compound	symmetry	case	theory	remark	result
AlPt2V	Fm-3m, no. 225	-	PBEsol+DMFT	-	largest long-lived d-shell local moment in the paramagnetic state 2.022 Bohr magnetons; max. instantaneous d moment 2.556 Bohr magnetons
Al3B4GaTa4	Cm, no. 8	-	SG4	-	formation energy per atom -0.54 eV per atom
Cs2K2SSe	P4mm, no. 99	-	hybrid DFT (HSE06)	-	absorption edge at α = 10 μm⁻¹ 3.831 eV; reflectivity R(λ = 589 nm) 10.92 %; refractive index at 589 nm 1.987; 589 nm extinction coefficient 0.000; refractive index at 193 nm 1.700; 193 nm extinction coefficient 1.083
AsMn3Te4	I-42m, no. 121	-	DFT (PBEsol)	not the ground state	frequency of the lowest Γ-point optical mode (negative values denote imaginary frequencies) -46.14 1/cm
Co3Ge2Sn	P6/mmm, no. 191	-	HSEsol	-	mean density of states in a window of roughly ±0.2 eV centred on EF 0.236 states/eV per atom
Cd5PbS6	R3, no. 146	-	DFT (PBEsol)	-	frequency of the lowest Γ-point optical mode (negative values denote imaginary frequencies) 34.20 1/cm; ε∞ (isotropic average) 6.445; directionally averaged long-wavelength refractive index 2.539
ReSSe	P-3m1, no. 164	-	r2SCAN+rVV10	without LO-TO splitting	top zone-centre optical mode 374 1/cm
YAu2Tl	Fm-3m	-	hybrid DFT (HSE06)	-	theoretical Eg 0.00 eV
In2AlSb3	Cm	-	r2SCAN+SOC	doubtful: it includes the strain energy of another functional's geometry	formation energy per atom -0.24 eV per atom
BBeMg2N3	P63/mmc, no. 194	-	DFT (r2SCAN)	-	electron effective mass 0.36 mₑ
Mn3MoS8	R-3m	-	rVV10	doubtful	formation energy per atom -0.66 eV per atom
Li2CdZnSb2	R3m	-	DFT (LDA)	without LO-TO splitting	top zone-centre optical mode 305 1/cm
LuNaPoTe	R3m, no. 160	1 + 1 superlattice	DFT (r2SCAN)	-	hole effective mass mh* harmonically averaged over directions 0.282 mₑ; highest Gamma-point phonon wavenumber of the calculated cell 153.9 1/cm
O6Ti2W	C2, no. 5	-	DFT (r2SCAN)	doubtful	formation energy per atom -2.61 eV per atom
AlCu3	I4/mmm, no. 139	-	hybrid DFT (HSE06)	-	theoretical Eg 0.00 eV
Au2CrO2	P-3m1	-	r2SCAN+SOC	doubtful: the k-mesh, or the interpolation on it, may be too coarse	net spin moment 0.54 μB per atom